Simulation summary

With a model fitted to full electron-phonon transport (PBEsol, on bands fitted to HSE06's, with spin-orbit coupling), we obtain for BSb (space group F-43m) (carriers: both) a maximum n-type power factor (direction-averaged, from a model fitted to full matrix elements) of 64 μW/(cm K²) and a maximum p-type power factor (direction-averaged, from a model fitted to full matrix elements) of 88 μW/(cm K²).